- Ca2Zn3Al (Cm), (010) surface, 6.7 Å film: HSE06 density of states within about 0.2 eV of the Fermi level 0.468 states/eV per atom
- Al3Ga3PSb5 (Pmm2, no. 25), neutral antimony monovacancy (VSb) (site 3 of 5), supercell size: 24 atoms: r2SCAN mean outward shift of the defect site's first shell of neighbours -0.261 Å, largest shift of a host atom 1.157 Å
- RuLiF6 (P312, no. 149), neutral interstitial fluorine (F_{i}), 24 atoms per supercell, pure elements as reference: r2SCAN formation energy 1.10 eV
- CuRuO4, thin film exposing the (010) face, thickness ≈ 9 Å, indexed as {100} in the underlying tetragonal cell: LDA density of states within about 0.2 eV of the Fermi level 0.560 states/eV per atom
- Ni4Rh5 (I4/mmm, no. 139), (101) slab, thickness t = 6.6 Å: PET-OMat-S (machine-learned potential) surface energy 2.10 J/m2
- CoIr3Si2 (Pmc21, no. 26), (110) slab, thickness t = 10.4 Å: r2SCAN density of states within about 0.2 eV of the Fermi level 0.485 states/eV per atom, spin polarisation near the Fermi level 1.51 %, largest spin moment on one atom 1.684 μB
- CrB-type ScSi (Cmcm), Au substituting for Sc, 1 in 14: r2SCAN density of states within about 0.4 eV of the Fermi level 0.475 states/eV per atom
- Ni2Co (P-3m1, no. 164), (0001) slab, thickness t = 6.0 Å: PBEsol magnetic moment 1.06 μB/atom
- Pt2Ge (I4/mmm, no. 139), aluminum incorporated on the germanium sublattice (AlGe), 1 out of 8: r2SCAN substitution energy -1.38 eV
- HgCu2GeSTe3 (Cm, no. 8), (010) slab, thickness t = 4.2 Å: HSE06 calculated band gap 1.53 eV
- SrIrIn2 (Cmcm), K substituting for Sr, 1 in 8: r2SCAN lattice constant a 4.352 Å, lattice constant b 11.11 Å, lattice constant c 8.050 Å, mean distance from the doped site to its 13 nearest neighbours 3.472 Å, change in volume per atom 0.435 %
- Ir2TbB2 (Fddd, no. 70), (100) slab, thickness t = 8.7 Å: PET-OMat-S (machine-learned potential) surface energy 1.74 J/m2
- LaMnF5 (C2/c): LDA (remark: not the ground state) calculated widest gap near the Fermi level 2.297 eV, calculated gap between filled and empty levels 2.297 eV
- Ni6FeMn (P4/mmm, no. 123): r2SCAN density of states within about 0.4 eV of the Fermi level 0.514 states/eV per atom, spin polarisation near the Fermi level -41.41 %, largest spin moment on one atom 3.605 μB
- SnPdHf (P63mc, no. 186), neutral tin-on-hafnium antisite defect (SnHf), supercell size: 36 atoms: HSE06 density of states within about 0.4 eV of the Fermi level 0.197 states/eV per atom
- MoW4TaN6 (P3m1, no. 156): HSE06 density of states within about 0.4 eV of the Fermi level 0.546 states/eV per atom